Within HSE06 on r2SCAN geometries, a Ga atom (neighbours O at 1.85, 1.86 and 1.88 Å; H at 1.69 and 1.76 Å; nearest metal Ga at 2.86 Å; 1.64 Å from the defect) at an O vacancy holding two H (charge 0; as two H on metals; the missing O was bonded to 3 Ga; nearest metals Ga at 1.6 Å, Ga at 2.0 Å, Ga at 2.1 Å, Ga at 3.5 Å and Ga at 3.5 Å) in a-Ga-Zn-O (cation ratio Ga:Zn = 5:1) (remark: such values missed their lab check; a learned potential made the glass) is found to have a C_Q (e²qQ/h) of ⁷¹Ga of -11.6 MHz and an EFG asymmetry parameter η of 0.56. MoOCl4 adsorbed on α-cristobalite SiO2(101) surface with a single-silanol density of 4.9 nm⁻² (1.63 nm² supercell) was studied in transition-state theory on HSE06-D3(BJ)//r2SCAN+rVV10 (remark: not checked against measurements), where its Arrhenius activation energy of molecular desorption at 250 °C equals 0.89 eV, its log10 of the molecular desorption rate constant in s⁻¹ at 150 °C equals 6.8, its log10 of the molecular desorption rate constant in s⁻¹ at 250 °C equals 8.8, its log10 of the molecular desorption rate constant in s⁻¹ at 350 °C equals 10.2 and its log10 of the molecular desorption rate constant in s⁻¹ at 450 °C equals 11.1. Within LAK on r2SCAN geometries, a Zn atom (bonded to 5 O; 3.98 Å from the defect) at an O vacancy holding two H (charge 0; as two H on metals; the missing O was bonded to 2 In and 1 Ga; nearest metals In at 2.0 Å, Ga at 2.0 Å, In at 2.9 Å, Ga at 3.6 Å and Ga at 3.9 Å) in am-InGaZnO4 (remark: such values missed their lab check; a learned potential made the glass; includes a lasting rearrangement of the glass) is found to have a ⁶⁷Zn quadrupole coupling C_Q (eQV_zz/h) of 22.7 MHz. Within r2SCAN+rVV10, Cd-doped monoclinic ZrO2 (P21/c) with Cd on 6.25% of cation sites and charge-compensating vacancies on 3.12% of O sites (unstressed, disorder represented by a single Zr30Cd2O62 quasirandom cell) is found to have an average Bader charge of Cd of 1.33 e, an average Bader charge of Zr of 2.68 e and an average Bader charge of O of -1.34 e. The initial uptake of tricarbonyl(cycloheptatriene)molybdenum after the inhibitor ethanol (100 Pa; a full layer wherever it stays) on bare Mo(110) surface relative to amorphous SiO2 with 4.1 OH nm⁻² (precursor pressure at the surface 10 Pa) was studied in transition-state theory on rev-vdW-DF2//r2SCAN+rVV10 (no better than guessing on published processes) (remark: this method missed its lab check on sticking probabilities; first steps on ideal surfaces, not a film's selectivity; one patch of a glass that a learned potential made; the limits are for a further step that takes 1 s or no time; the slab has a lower form; this approach missed its lab check on selectivity; uptake on Mo(110) is rough; uptake on SiO2 may be too low), where its minimum log10 ratio of the uptake rate on Mo(110) to that on SiO2 at 150 °C equals -20.4, its minimum log10 ratio of the uptake rate on Mo(110) to that on SiO2 at 250 °C equals -17.0, its minimum log10 ratio of the uptake rate on Mo(110) to that on SiO2 at 350 °C equals -14.7, its maximum log10 ratio of uptake rates, Mo(110) over SiO2, at 150 °C (upper bound) equals -18.7, its maximum log10 ratio of uptake rates, Mo(110) over SiO2, at 250 °C (upper bound) equals -13.2 and its maximum log10 ratio of uptake rates, Mo(110) over SiO2, at 350 °C (upper bound) equals -9.4. [La(HO2)2(H2O)5]+ in aqueous media (distorted tricapped trigonal prismatic, singlet, ligand bound by 2 O and 2 OH, protonated at coordinated O ×2; ligand, in any protonation state: peroxide) was studied in B3LYP-D4/C-PCM with no outer waters, where its internuclear distance between the most positively charged H and the O bonded to it equals 0.970 Å, its ZPE correction equals 391.9 kJ/mol and its CN of La equals 9. tetragonal ZrO2 in P42/nmc with Gd at 12.5% and Ti at 6.25% of the cation sites and O vacancies at 3.12% of the O sites for charge neutrality (unstressed, disorder represented by a single Zr26Gd4Ti2O62 quasirandom cell) was studied in r2SCAN+rVV10, where its average Bader charge of Gd equals 2.22 e, its average Bader charge of Zr equals 2.69 e, its average Bader charge of Ti equals 2.33 e and its average Bader charge of O equals -1.35 e. Within r2SCAN meta-GGA, an additional Ga atom in organosilicate glass (SiCOH) containing one CH3 group for every three Si (Fermi level at the middle of the band gap) (remark: not checked against measurements; the glass is a bond-switching model) is found to have an equilibrium charge state of 1 e. Within HSE06-D3(BJ)//r2SCAN+rVV10 with a CCSD(T) cluster correction, the reaction P(SiH3)3(g) + Cl* → P(SiH3)2* + SiH3Cl(g) (exchange with a surface group; the two bonds swap partners) at a surface Si atom on chlorine-terminated Si(111) surface (1.15 nm² supercell) (remark: not checked against measurements) is found to have an adsorption energy prior to reaction (negative values indicate binding) of -0.42 eV, a ΔE_rxn (separated reactants → separated products) of 0.41 eV, a pre-desorption reaction energy E_rxn (vs. separated reactants) of 0.13 eV and an energy change on desorption of the product molecule (adsorbed → gas) of 0.28 eV. gaseous NbCl2 was studied in PBE0-D3(BJ), where its coordination bond length Nb-Cl, central atom to ligand equals 2.291 Å, its IAO charge on the central Nb equals 0.77 e and its Bader charge of the central Nb atom equals 1.26 e. ZrO2 (polar orthorhombic, Pca2_1) co-doped with Gd on 6.25% and Ge on 3.12% of cation sites, with charge-compensating vacancies on 1.56% of the O sublattice (fully relaxed, one Zr29Gd2GeO63 SQS, uniform switching through the tetragonal P4_2/nmc structure) was studied in DFT-LDA (remark: not checked against measurements), where its relative energy of the reversed state (initial state = 0, dopants not redistributed) equals 23.0 meV per formula unit and its spontaneous polarisation along c, taken as half the switched charge equals 45.2 μC cm⁻². a vacant surface lattice site on (210)-oriented fcc Ir (unreconstructed surface) was studied in r2SCAN meta-GGA (remark: not checked against measurements; this ideal face wouldn't be stable in equilibrium), where its Vineyard prefactor for hopping across [001] equals 4.2 THz and its size of the imaginary frequency along the reaction coordinate at the transition state, jump across [001] equals 2.0 THz. wurtzite ZnO with In on 4.17% of the cation sites and compensating vacancies on 2.08% of the cation sites (stress-free, one quasi-random Zn45In2O48 cell) was studied in r2SCAN meta-GGA (remark: the same calculation in r2SCAN+rVV10 missed its lab check), where its electronic dielectric constant in the basal plane equals 4.40 and its ε∞ (E ∥ c) equals 4.45. An In atom (bonded to 5 O; 3.63 Å from the defect) at an O vacancy holding one H (charge -1; as H on metal; the missing O was bonded to 4 In; nearest metals In at 1.9 Å, In at 2.1 Å, In at 2.3 Å, In at 2.6 Å and Zn at 3.1 Å) in amorphous In-Zn oxide (In:Zn = 1:1) was studied in r2SCAN meta-GGA (remark: not checked against measurements; a learned potential made the glass; it may ionize in a larger cell; metals trap two of the electrons, and in HSE06 such forms are almost never as stable as charge +1; without the cell's charged background, about 0.2 eV higher per unit of positive charge; with the core hole its sign may differ), where its initial-state In 1s binding energy relative to the average for indium in the defect-free film equals 0.15 eV and its In 1s binding energy shift without final-state effects, relative to the same atom in the absence of the defect equals -0.09 eV. Within rev-vdW-DF2, Pd(111) with one Pd atom 4.5 Å below the surface replaced by Si (remark: this method missed its lab check on pure metals) is found to have a formation energy of substitutional Si on the Pd site (referenced to the elemental solids) of -1.94 eV. The reaction AlEt3 → AlEt2* + Et* (AlEt3 = triethylaluminium) at a full inhibitor layer of (dimethylamino)trimethylsilane (bound by SiMe3(NMe2) → SiC5H14N* + ½ H2; 1.9 per nm²), less one molecule per cell, on clean Ru(0001) (1.57 nm² supercell, gas pressure 10 Pa) was studied in transition-state theory on rev-vdW-DF2//r2SCAN+rVV10 (remark: not checked against measurements; other bonds change too; the product can fall back, so it assumes a further step that takes 1 s; with estimated vibrations), where its log10 of the site-normalized net reaction rate in s⁻¹ at 150 °C, with competing channels neglected equals 3.0, its log10 of the site-normalized net reaction rate in s⁻¹ at 250 °C, with competing channels neglected equals 2.5 and its log10 of the site-normalized net reaction rate in s⁻¹ at 350 °C, with competing channels neglected equals 2.0. Tungsten replacing hafnium in 1T-HfS2 [P-3m1] was studied in HSE06 hybrid DFT, where its q_max (stable charge states) equals 2 e and its lowest value of q among the stable charge states equals -1 e. Within HISS + transition-state theory with r2SCAN prefactors, hydrogen interstitial (H_i) in a-In-Ga-Zn-O with In:Ga:Zn = 1:4:1 (mean value over the sites) (remark: a learned potential made the glass; not checked against measurements; in r2SCAN it would probably ionise first at some sites) is found to have a lg(k/s⁻¹) for the lowest-barrier H jump from metal to metal at 100 °C in charge state -1 of -0.3, a lg(k/s⁻¹) for the lowest-barrier H jump from metal to metal at 250 °C in charge state -1 of 3.5 and a lg(k/s⁻¹) for the lowest-barrier H jump from metal to metal at 400 °C in charge state -1 of 5.6. Within PBE0-D4//rev-vdW-DF2, gaseous Ga2(NEt2)2(tBu)2Cl2 in the saturated vapor over solid Ga2(NEt2)2(tBu)2Cl2 (molecular crystal, SG P-1, 1 f.u./primitive cell) (remark: the same calculation in rev-vdW-DF2 missed its lab check on differences between like compounds; melting and decomposition are ignored; this method overstates metal-organics' vapor pressures, on average over tenfold; a very soft mode may overstate the entropy and pressure) is found to have a mole fraction in the saturated vapor at a total pressure of 1 Torr of 1. Within r2SCAN+rVV10//rev-vdW-DF2, the reaction SiH2I* → SiH2* + I* on Si-terminated tetragonal MoSi2(112) (remark: the same calculation in rev-vdW-DF2 missed its lab check) is found to have an Ea from the adsorbed reactant of 0.43 eV. Ti-for-Si substitution at the (113) twin boundary of C54-TiSi2 (2.79 solute atoms per nm², axes named a < b < c) was studied in PBEsol + Landauer transport (remark: the same calculation in r2SCAN missed its lab check on pure metals' clean boundaries; may not be converged), where its solute-induced increase in specific grain boundary resistance equals 0.21 fΩ m², its Sharvin-corrected specific resistance equals 1.86 fΩ m², its ⟨R⟩, average electron reflection probability equals 52.8 % and its area-normalised Landauer conductance, G/A equals 0.2833 ×10¹⁵ S/m². a Si DB (back bonds: 2 Si, 1 O) + H near the SiO2/Si(001) interface (Si side of interface 1, d = 1.3 Å) was studied in HSE06 hybrid DFT (remark: one site in one model; a lower structure may be missing; this method missed its lab check), where its defect passivation energy with chemical potentials set by H2 molecules (Fermi energy at Si midgap, negative if exothermic) equals -1.36 eV. Within HSE06 (relaxed in HSE06), hydrogen interstitial (H_i) in a-In-Ga-Zn-O with In:Ga:Zn = 5:1:3 (mean value over the sites) (remark: a learned potential made the glass; not checked against measurements; leaves out levels buried in the valence band, so may be too shallow; some of its traps are shallow in r2SCAN, and may ionise in a larger cell) is found to have a filled Kohn-Sham defect level relative to the conduction band minimum (charge -1, as a hydroxyl beside two trapped electrons) of -0.69 eV. Iron replacing aluminum in monoclinic InAl7N8 [Cm] (ordered-alloy cell, site 2a, N coordination number 4, mean distance to these N atoms 1.91 Å, with elemental reference states as the atomic chemical potentials) was studied in r2SCAN with HSE06 band edges (remark: not checked against measurements), where its midgap formation energy equals 3.43 eV and its energetically most favorable charge state, Fermi level halfway between VBM and CBM equals 0.00 e. the aqueous cleavage of the Si-N bond of Si(NH2)2F-NHSiH3 (a cluster model of silicon nitride) by water (helped by H2SO4) (3 further explicit waters, etchant at 1 mol/L, its parts already together, associative path) was studied in ωB97M-V/SMD//B3LYP-D4 (remark: this method missed its lab check), where its reactant-complex free energy at 25 °C, referenced to the free reactants equals 3.8 kJ/mol, its relative Gibbs energy of intermediate 1 (adduct, 25 °C, separated reactants = 0) equals -35.1 kJ/mol, its G_rel of the 2nd TS (2 H transfers, T = 25 °C, zero at isolated reactants) equals -22.4 kJ/mol, its relative free energy at 25 °C of the adduct formed as the second intermediate, with the sum of the isolated reactants set to zero equals -63.7 kJ/mol, its free-energy change at 25 °C on going from the isolated reactants to the third transition state (formation of the Si-O bond) equals -56.6 kJ/mol and its ΔG(INT3, adduct) vs. separated reactants at 25 °C equals -70.6 kJ/mol. Within r2SCAN meta-GGA, S replacing Si at the coincidence heterointerface of the tetragonal polymorph of MoSi2, (110) face, and the N-terminated (111) face of TiN (Γ = 1/0.71 atoms/nm², 4:9 interface supercell, twisted by 0.1°, TiN lattice strained 0.9% and 0.6%) (remark: this method missed its lab check; an idealized interface, with no sites tried inside the TiN; the fracture surfaces are metastable) is found to have an effect of solute on work of separation, per solute atom, Rice-Wang (positive = cohesion-enhancing, negative = embrittling), MoSi2-side fracture surface carrying the solute of -2.28 eV and a change in ideal work of separation per unit area on solute segregation, solute remaining on the MoSi2 surface of -0.52 J m-2. the gas-phase reaction NiCl2(OMe2) → NiCl2 + Me2O was studied in a collision-limit estimate on r2SCAN-D4//PBE0-D3(BJ) (remark: not checked against measurements), where its maximum possible log10 k∞ at 200 °C, k∞ in s⁻¹ equals 7.7, its maximum possible log10 k∞ at 300 °C, k∞ in s⁻¹ equals 9.2 and its maximum possible log10 k∞ at 400 °C, k∞ in s⁻¹ equals 10.3. A C atom (bonded to 3 H and O) of intact adsorbed SiMe3(OMe) on clean Mo(110) (surface coverage 0.89 nm⁻²) was studied in RPBE ΔSCF on r2SCAN+rVV10 geometries (remark: not checked against measurements), where its core-level C 1s binding-energy shift (relative to C bonded to 3 H and O in gaseous SiMe3(OMe), after adding the adsorbate-free surface's work function) equals -1.11 eV. An O atom (bonded to 1 In, 1 Ga and 1 Zn at 1.79 to 2.06 Å) in amorphous In-Ga-Zn oxide (In:Ga:Zn = 4:1:1) (defect-free, quenched sample 1) was studied in LAK on r2SCAN geometries (remark: such values missed their lab check; a learned potential made the glass), where its electric quadrupole coupling constant C_Q of the O-17 nucleus equals 3.62 MHz. gaseous La(OH) (name: hydroxolanthanum) was studied in B2GP-PLYP-D3(BJ)//ωB97X-D3(BJ) (remark: not checked against measurements), where its IP_ad equals 5.44 eV. the Ge–Si bond-breaking step in the wet etching of SiGe (modeled by the Ge(SiH3)(OH)2-SiH3 cluster) by aqueous HO2⁻ with retention of the etchant's O–O bond (3 additional explicit water molecules, 1 M etchant, associative mechanism) was studied in ωB97M-V/C-PCM//B3LYP-D4 (remark: this method missed its lab check), where its reactant-complex free energy at 25 °C, referenced to the free reactants equals 1.5 kJ/mol, its ΔGIM relative to the sum of the isolated reactants (adduct intermediate, T = 25 °C) equals 4.4 kJ/mol, its free energy of the second transition state (Ge–Si bond breaking and hydrogen transfer) with respect to the isolated reactants at 25 °C equals 84.1 kJ/mol and its ΔG of the product complex vs. separated reactants (25 °C) equals -23.6 kJ/mol. Within r2SCAN+rVV10, a free-standing (111) film of 8 cation layers cut from polar orthorhombic (Pca21) HfO2 (polar axis c, with 4 H2O taken up on each face and 1 × (H⁺ taken off on the positive face and H⁺ added on the negative face) per 45 Å² cell) (remark: not checked against measurements; some molecules are loosely bound and turn easily; sensitive to the arrangement of H; the k-mesh can miss a band edge) is found to have a depth of the bulk conduction band minimum below the vacuum level of the positive polar face of 1.35 eV and an EA (bulk band edge, negative polar face) of 0.16 eV.